Computed values

Compound & Symmetry & Method & Shear modulus (VRH average) [GPa] & Hill-averaged Young's modulus [GPa] & C11 [GPa] & C12 [GPa] & C13 [GPa] & C33 [GPa] \\
\hline
Cs$_2$H$_4$Pb & I4/mmm & PET-MAD-S 1.6+D3(BJ) (machine-learned potential) & 13.33 & 31.61 & 45.66 & 2.62 & 4.57 & 36.60 \\